DFT results

AgGaZr2O6 [No. 123] by MACE-MPA-0 (machine-learned potential) (remark: without LO-TO splitting) => top zone-centre optical mode 718 cm⁻¹
LiCoAl2 [Fm-3m] by DFT-PBE => single-crystal elastic constant C44 104.6 GPa, Hill-averaged Poisson ratio 0.236, longitudinal acoustic velocity (polycrystalline average) 7.156 km s⁻¹, transverse sound velocity vt of the polycrystalline aggregate 4.207 km s⁻¹, Debye characteristic temperature from elastic data 597.0 K
SiO2 [No. 180], +1% uniaxial strain along [0001] by non-SCC DFTB (tight binding) => E(ε) − E(0) 0.399 meV/atom, axial stress under uniaxial loading (tensile positive) 0.995 GPa
InBAs2 [No. 160] by DFT-PBEsol => average volume per atom 20.4 Å3/atom
IrNiGeSi [No. 11] by PET-OMat-S (machine-learned potential) => incompressibility 166 GPa
monoclinic CoGe [C2/m], +4.5% biaxial strain in the (001) plane by PET-MAD-S 1.6 (machine-learned potential) => E(ε) − E(0) 42.29 meV/atom, ⟨σ∥⟩ (tension positive) 10.64 GPa
ordered Hf0.6Zr0.4N [No. 166], +3% uniaxial strain along [010] by DFT-PBEsol => average DOS within approximately ±0.2 eV of the Fermi level 0.317 states/eV per atom
CdZnAsCl [No. 156] by DFT (LDA) => E_f -0.42 eV atom⁻¹
ordered In0.75Ga0.25Se0.75S0.25, freestanding sheet, -1.5% biaxial strain in its plane by DFT-r2SCAN => lowest ω_opt(Γ) (< 0 if imaginary) 44.08 cm⁻¹
CrCl3, freestanding sheet, +2% biaxial strain in its plane by DFT-HSE06 => net magnetic moment μ 0.75 μ_B/atom
YAg3C [Pm-3m] by MACE-MPA-0 (machine-learned potential) => average volume per atom 18.3 Å3/atom
ordered GaSb0.75As0.25 [No. 8], +2% biaxial strain in the (001) plane by BLYP+D3 => E(ε) − E(0) 6.343 meV/atom, ⟨σ∥⟩ (tension positive) 1.711 GPa
TaVSe5 [Pm] by DFT-PBEsol => calculated density 5.365 g/cm^3, ⟨dNN⟩ 2.382 Å, lattice parameter a 6.550 Å, b-axis length 3.884 Å, unit-cell edge length c 7.625 Å, β angle of the conventional unit cell 90.68 °
SnGeSiN4 [No. 11], -3% biaxial strain in the (001) plane by DFT (LDA) => average volume per atom 12.3 Å3/atom
BaFe2ZrO6 [No. 146] by DFT-PBEsol => maximum atom-resolved spin moment 3.648 μ_B
Cs2TlLaCl6 [No. 225] by PET-MAD-S 1.6 (machine-learned potential) => lowest ω_opt(Γ) (< 0 if imaginary) -46.61 cm⁻¹